Simulation summary

According to hybrid DFT (HSE06), a (100)-oriented film of LaPdSb2 (thickness ≈ 9 Å) has a workfunction of 3.8 eV.

According to HSE12, the (10-10) surface of Zr4CN3 [P-3m1] (13.8 Å film) has a DOS near EF (about ±0.2 eV) of 0.188 states/eV per atom.

According to DFT (r2SCAN), the (11-20) surface plane of MnMoP2 [#194] (8.0 Å slab) (remark: doubtful: the cell isn't fully relaxed) has a DOS near EF (about ±0.2 eV) of 0.595 states/eV per atom, a spin polarization near the Fermi level of -29.75 % and a maximum spin magnetic moment on a single atom of 3.731 μ_B.

At the rev-vdW-DF2 level, P2Se3 [#14] (remark: doubtful: it relaxed to a cell whose proportions differ from the given one's by over 8%) shows a hole effective mass (harmonic mean over directions) of 0.779 mₑ.

At the hybrid DFT (HSE06) level, Mg3CrN4 [#31] (remark: doubtful: it includes the strain energy of another functional's geometry) shows a formation energy per atom of -0.6 eV atom⁻¹.

At the DFT (r2SCAN) level, a neutral Ge vacancy (V_Ge) (site 4 of 5) in SnGe11 [#21] (supercell size: 24 atoms) shows a DOS near EF (about ±0.4 eV) of 0.230 states/eV per atom.

According to r2SCAN+D4, Bi at the Se position (Bi_Se) in a sheet of Th2S2SeH2 (1 in every 4 substituted) has a substitutional energy of 4.1 eV.

At the DFT (r2SCAN) level, Ba substituting for Sr (8-fold site) in SrHfO3 [Cmcm] (1 in 8) shows a lattice constant a of 8.160 Å, a b-axis lattice constant of 8.251 Å, a unit-cell parameter c of 8.197 Å, an average of the 8 shortest interatomic distances from the doping site of 2.809 Å and a lattice volume change on a per-atom basis of 0.857 %.

At the DFT (PBEsol) level, the (100) surface plane of ZrMnPt2 [#119] (5.9 Å slab) shows a workfunction of 4.3 eV.

According to hybrid DFT (HSE06), HgZnO2 [R-3m] (remark: doubtful) has a hole effective mass (harmonic mean over directions) of 1.196 mₑ.

According to hybrid DFT (HSE06), a neutral In vacancy (V_In) (site 5 of 6) in In6Ga2P3As5 [#1] (32-atom host supercell, chemical potentials taken from the elemental phases) (remark: doubtful: it includes the strain energy of another functional's geometry) has a defect formation energy of 4.6 eV.

According to DFT (r2SCAN), Ge substituting for Si in LaRu2Si2N [I4/mmm] (5.56% Ge) has a DOS near EF (about ±0.4 eV) of 0.333 states/eV per atom.

At the LAK level, NbSn2 [#70] (remark: doubtful: it includes the strain energy of another functional's geometry) shows a formation energy per atom of 0.0 eV atom⁻¹.

At the SevenNet-l3i5 (machine-learned potential) level, Zn3AsPO8 [P1] shows a Hill shear modulus of 32.03 GPa, an E_VRH of 83.16 GPa, a Γ-point frequency of the computational cell's topmost phonon branch of 1049 cm⁻¹, a νH of 0.298, an isotropic aggregate VP of 4.995 km/s and a transverse wave speed cT in a polycrystalline solid of 2.679 km/s.

At the DFT (r2SCAN) level, GaAlAs2 [#156] shows a lattice constant a of 3.999 Å and a unit-cell parameter c of 19.77 Å.

According to hybrid DFT (HSE06), the (110) surface plane of Hf3RuPd2 [#123] (4.5 Å slab) has a workfunction of 3.8 eV.

At the r2SCAN+D3(BJ) level, a sheet of ScHfTe4 [P2/m] (1 layer) shows a mean nearest-neighbor separation of 2.879 Å, a vertical height h between the lowest and highest atoms of 3.596 Å, a lattice constant a of 3.931 Å and a b-axis lattice constant of 6.782 Å.

According to r2SCAN+rVV10, Y2CrAgC [#123] has a DOS near EF (about ±0.4 eV) of 0.414 states/eV per atom, a spin polarization near the Fermi level of -4.84 % and a maximum spin magnetic moment on a single atom of 2.466 μ_B.

At the CAM-B3LYP level, a neutral Mo-on-Cl antisite (site 3 of 3) in MoS2Cl3 [P21/c] (24-atom cell) (remark: doubtful: the moment doesn't fit the electron count, so bands are partly filled on this k-mesh) shows a computed largest spacing between adjacent energy levels near the Fermi level of 0.924 eV, a computed E_LUMO − E_HOMO of 0.000 eV, a total magnetic moment per cell of 2 μ_B and a maximum spin magnetic moment on a single atom of 1.364 μ_B.

At the DFT (r2SCAN) level, the (001) surface plane of ScHfNi [#62] (7.6 Å slab) shows a workfunction of 3.0 eV.

According to optPBE-vdW, Sc at the Y position (Sc_Y) in YPdZn [#157] (1 in every 9 substituted) has a substitutional energy of 0.3 eV.

At the DFT (PBEsol) level, the (110) surface of Ti2MoAu [P4/mmm] (4.5 Å film) shows a workfunction of 4.3 eV.

According to PET-OMat-S (machine-learned potential), Ti7NbN8 [#166] has a bulk modulus B0 of 277 GPa.

At the HSE06@PBE level, a 2D form of WMoO6 [#6] (1-layer-thick film) shows a computed band gap of 2.9 eV.